{"formula": "InAl7N8", "sg": "Cm, #8", "case": "substitutional Ag impurity at the Al site (Ag_Al), alloy with ordered site occupancy, 2a crystallographic site with 4 adjacent nitrogen atoms, 1.91 Å away on average", "xc": "hybrid DFT (HSE06)", "remark": "less sure for a partly filled d or f shell; the host's gap may be too narrow", "(-2/-1) defect level above the top of the valence band [eV]": 2.26, "(-2/-1) defect level below the bottom of the conduction band [eV]": 2.29}
{"formula": "cleavage of fluorine from surface-bound SiCl3F, with SiCl3 and F both staying adsorbed, on TaSi2(10-12) terminated by silicon", "xc": "rev-vdW-DF2", "remark": "the saddle is mainly another motion than the bond's breaking", "d_TS(F-Si), breaking bond [angstrom]": 1.74, "magnitude of the TS imaginary frequency with the slab atoms held fixed [1/cm]": 30, "Q_ads^TS (Bader, net) [e]": -0.45, "ZPVE correction to the forward barrier height [eV]": -0.03}
{"formula": "an isolated pair of neutral F and Ge atoms", "case": "lowest electronic state found, spin-unrestricted", "xc": "scalar-relativistic LDA", "remark": "unlike r2SCAN's", "net unpaired electron count at an internuclear distance of 0.15 Å": 1}
{"formula": "amorphous In-Zn mixed oxide with a molar In-to-Zn ratio of 1:1", "case": "In atom (bonded to 5 O; 3.91 Å from the defect) at an O vacancy (charge 0; the missing O was bonded to 1 In and 3 Zn; nearest metals In at 1.5 Å, Zn at 1.7 Å, Zn at 2.4 Å, Zn at 2.4 Å and In at 3.4 Å)", "xc": "HSE06 on r2SCAN geometries", "remark": "such values missed their lab check, which had only other elements; a learned potential made the glass", "C_Q (e²qQ/h) of ¹¹⁵In [MHz]": 276}
{"formula": "amorphous-phase InGaZnO4", "case": "Ga atom (bonded to 4 O; 2.78 Å from the defect) at interstitial H (charge -1; as H on metal; nearest metals In at 1.9 Å, In at 1.9 Å, Ga at 2.8 Å, Ga at 2.8 Å and Zn at 3.2 Å)", "xc": "DFT (r2SCAN)", "remark": "not checked against measurements; a learned potential made the glass; usually not the lowest form at this charge; includes a lasting rearrangement of the glass; without the cell's charged background, about 0.2 eV higher per unit of positive charge; with the core hole its sign may differ", "initial-state Ga 1s core-level binding energy shift relative to the Ga average in the defect-free film [eV]": 0.26, "initial-state Ga 1s core-level shift (CLS) from the same atom's binding energy in the pristine structure [eV]": -0.07}
{"formula": "wurtzite AlN with Ca on 4.17% of the cation sites and Zr on 4.17% of the cation sites", "case": "stress-free, one quasi-random Al44Ca2Zr2N48 cell", "xc": "r2SCAN+rVV10", "remark": "this method missed its lab check", "electromechanical coupling coefficient k_t² [%]": 9.1}
{"formula": "amorphous Al2O3 with 7.2 OH per nm²", "case": "reaction Hf(NO3)4 → Hf(NO3)3* + NO3*, 1.11 nm² cell, gas at 10 Pa", "xc": "transition-state theory on HSE06-D3(BJ)//r2SCAN+rVV10", "remark": "r2SCAN+rVV10 missed its lab check on sticking probabilities; a lower path may exist; includes a surface proton's move; one patch of a glass that a learned potential made; other bonds change too; the product can fall back, so it assumes a further step that takes 1 s; the slab has a lower form; with estimated vibrations", "common logarithm of the net per-site reaction rate in s⁻¹ at 150 °C, competition from other reactions ignored": -8.0, "common logarithm of the net per-site reaction rate in s⁻¹ at 250 °C, competition from other reactions ignored": -4.6, "common logarithm of the net per-site reaction rate in s⁻¹ at 350 °C, competition from other reactions ignored": -3.8, "common logarithm of the net per-site reaction rate in s⁻¹ at 450 °C, competition from other reactions ignored": -4.3}
{"formula": "gas-phase reaction CuEt → CuH + C2H4", "xc": "PBE0-D3(BJ)", "remark": "not checked against measurements", "298 K reaction enthalpy [kJ/mol]": 115.7, "reaction entropy ΔS_r (298 K, 1 bar) [J/(mol K)]": 127}
{"formula": "amorphous 5:1:6 indium-gallium-zinc oxide", "case": "O atom (bonded to 1 In, 1 Ga and 1 Zn at 1.84 to 2.05 Å), defect-free, melt-quenched sample 3", "xc": "LAK on r2SCAN geometries", "remark": "such values missed their lab check; a learned potential made the glass", "nuclear quadrupole coupling constant C_Q of ¹⁷O [MHz]": 4.33}
{"formula": "the CsCl-type NiAl(110) / 4 atomic planes of Mo2N (fcc metal with ordered N in half of its octahedral holes)(001) / CsCl-type NiAl(110) junction", "case": "listed from the bottom up, matched at 3:2:3 surface cells, strained by up to 3.2%, each crystal's close-packed rows turned from the last one's by 11° then 11°", "xc": "r2SCAN + Landauer transport", "remark": "this method missed its lab check on sharp joins of pure metals; an idealized interface", "area-normalized resistance [fΩ m²]": 3.28, "mean electron reflectivity [%]": 77.0, "Landauer conductance per unit cross-sectional area [×10¹⁵ S/m²]": 0.2350}
{"formula": "amorphous Si3N4 bearing 4.3 NH2 groups and 4.3 NH groups per square nanometer", "case": "surface Si atom (bonded to 3 N, and to Br of the adsorbate; 1.3 Å below the adsorbate-free surface's top heavy atom) beside reacted HfBr4 (split into Br3Hf (on N) and Br (on Si)), coverage = 0.86/nm2", "xc": "r2SCAN+rVV10", "remark": "one small patch, and a learned potential made the glass; the surface is metastable, as it has a lower form; other products may be lower", "smallest bond length d(Si–N) [angstrom]": 1.71, "Si-N bond length (max) [angstrom]": 1.73, "surface–adsorbate Si–Br bond length [angstrom]": 2.26}
{"formula": "amorphous sp²-BN", "case": "one He atom, at rest in the deepest energy well of a single cell, centered 3 Å from the closest atom of the undisturbed matrix, with a closest contact of 3.00 Å between He and B", "xc": "r2SCAN+rVV10", "remark": "the glass is a bond-switching model", "He Bader charge [e]": -0.01, "greatest distance moved by any atom of the glass [angstrom]": 0.00, "energy cost of deforming the glass [eV]": 0.00}